Simulation summary

crystal  space group  system  theory  remark  result
AlInGaAs3  P1  -  PBEsol  -  directionally averaged hole effective mass (harmonic mean) 0.103 m_0; formation energy referenced to the Cc phases of In2GaAs3 and Al2GaAs3 2.197 meV per atom
KNa5Sb2  P3m1  -  PBEsol  -  directionally averaged hole effective mass (harmonic mean) 0.651 m_0; formation energy referenced to the P63/mmc phases of Na3Sb and K3Sb 5.666 meV per atom
Hf3S4Se2  C2/m  two-dimensional structure, number of layers: 2  rev-vdW-DF2  -  directionally averaged hole effective mass (harmonic mean) 0.222 m_0
B6AsP2Sb3  P31m  -  PBE  doubtful: the gap is so narrow that the bands may be inverted  directionally averaged hole effective mass (harmonic mean) 0.327 m_0